Calculated properties

PBEsol gives Ge1 Si4 Sn1 (Cm) (+0.8% [100] uniaxial strain) a density of states N(E) averaged over approximately E_F ± 0.4 eV of 0.048 states/eV per atom.

PBEsol predicts that SnGe7Pb4 (Cm) has a density of states N(E) averaged over approximately E_F ± 0.4 eV of 0.241 states/eV per atom.

PBE gives Nb1 S4 Se4 W3 (Pm) (-0.75% [010] uniaxial strain) a density of states N(E) averaged over approximately E_F ± 0.4 eV of 0.245 states/eV per atom.

LDA predicts that C1 Hf2 N1 (C2) (ε_biax = +2.25% in the (001) plane) has a density of states N(E) averaged over approximately E_F ± 0.4 eV of 0.242 states/eV per atom.

PBE predicts that Mo7 N8 W1 (P2/m) (+2% [100] uniaxial strain) has a density of states N(E) averaged over approximately E_F ± 0.4 eV of 0.419 states/eV per atom, an elastic strain energy of 6.329 meV atom⁻¹ and a stress along the uniaxial loading direction (positive for tension) of 9.763 GPa.

PBE gives Al2 C4 Hf3 Nb3 (P-3m1) (-0.75% [0001] uniaxial strain) a density of states N(E) averaged over approximately E_F ± 0.4 eV of 0.320 states/eV per atom, an elastic strain energy of 0.787 meV atom⁻¹ and a stress along the uniaxial loading direction (positive for tension) of -1.974 GPa.

PBE gives N6 Nb4 Ti1 V1 (Pmm2) (pressure: 4 GPa) a density of states N(E) averaged over approximately E_F ± 0.4 eV of 0.519 states/eV per atom.

LDA predicts that copper gallium oxide (CuGaO₂) (P3m1) (under biaxial strain of +1% in the (0001) plane, other dimensions fixed) has a density of states N(E) averaged over approximately E_F ± 0.4 eV of 0.427 states/eV per atom and a maximum spin magnetic moment on a single atom of 0.000 μ_B.